Calculated properties

Task: estimate the r²SCAN result for InGaAlN$_3$ [P6$_3$mc].
Answer: calculated band gap 1.33 eV

Task: estimate the HSE result for SrCuLaSe$_3$ [P2$_1$/m].
Answer: calculated smallest direct gap 1.522 eV

Task: estimate the r²SCAN result for tetragonal CsZn₄BiAs₂ [#123] (at 1 GPa) (remark: without LO-TO splitting).
Answer: highest zone-center phonon 218 cm⁻¹

Task: estimate the HSE result for VTaC2 [R-3m] (on the lattice of HfTaC2).
Answer: calculated band gap 0.00 eV

Q: What does r²SCAN give for RbPbIrH$_6$ [P3m1] (remark: without LO-TO splitting)?
A: The highest zone-center phonon is 2064 cm⁻¹.

Task: estimate the PET-OMat-S (machine-learned potential) result for CsRbHgTe [I-4m2].
Answer: volume 44.7 Å³ per atom

Task: estimate the r²SCAN result for Cs$_2$SI$_4$Br$_2$ [I4/mmm].
Answer: highest zone-centre vibration of the computed cell 264.3 cm⁻¹

Task: estimate the PET-OMat-S (machine-learned potential) result for PdAuNiIn [Pmmm] (remark: without LO-TO splitting).
Answer: highest zone-center phonon 190 cm⁻¹